Computed values

DFT (PBEsol) run on orthorhombic TiMoS5 (space group Pmn21, orthorhombic) (remark: doubtful: the cell's symmetry or starting geometry may have kept it from a lower structure) finished: density of states within about 0.4 eV of the Fermi energy = 0.466 states/eV per atom
GFN1-xTB (tight binding) run on Nb3MoS8 (space group Pmm2) (remark: doubtful: it relaxed to a cell whose proportions differ from the given one's by over 8%) finished: density of states within about 0.4 eV of the Fermi energy = 0.712 states/eV per atom
DFT (PBEsol) run on tetragonal K3Ru2OBr10 (space group I4/mmm, tetragonal) finished: density of states within about 0.4 eV of the Fermi energy = 0.500 states/eV per atom
DFT-LDA run on Al6N3P2As (space group P3m1) finished: density of states within about 0.4 eV of the Fermi energy = 0.076 states/eV per atom
LAK run on monoclinic Hf2Zr5N7 (space group C2/m, monoclinic), biaxial ε∥ = +2.4%, (010) plane finished: density of states within about 0.4 eV of the Fermi energy = 0.305 states/eV per atom
GFN1-xTB (tight binding) run on orthorhombic TiMo2ReS8 (space group Imm2, orthorhombic), -0.5% uniaxial deformation along [100] (remark: doubtful: it relaxed to a cell whose proportions differ from the given one's by over 8%) finished: density of states within about 0.4 eV of the Fermi energy = 0.274 states/eV per atom, elastic strain energy = 0.166 meV atom⁻¹, uniaxial stress (tension positive) = -0.611 GPa
DFT-LDA run on trigonal W2Ti2S3Se5 (space group P3m1, trigonal) finished: density of states within about 0.4 eV of the Fermi energy = 0.294 states/eV per atom
DFT (PBE) run on Nb2W2SSe7 (space group P3m1) finished: density of states within about 0.4 eV of the Fermi energy = 0.385 states/eV per atom
DFT (PBE) run on monoclinic TaNb2CN2 (space group C2/m, monoclinic), P = 8 GPa finished: density of states within about 0.4 eV of the Fermi energy = 0.414 states/eV per atom
DFT (PBEsol) run on CrWCuGa (space group P4mm), at 12 GPa finished: density of states within about 0.4 eV of the Fermi energy = 0.633 states/eV per atom, largest on-site spin moment = 1.918 μ_B
DFT (PBEsol) run on monoclinic FeNiB2 (space group Cm, monoclinic) finished: density of states within about 0.4 eV of the Fermi energy = 0.474 states/eV per atom, spin polarization around the Fermi energy = -4.23 %, largest on-site spin moment = 0.123 μ_B, energy relative to the ordered Pmn21 structure = -0.279 meV atom⁻¹
DFT (r2SCAN) run on hexagonal Ti12Pb2TlSn (space group P-6m2, hexagonal) finished: density of states within about 0.4 eV of the Fermi energy = 1.120 states/eV per atom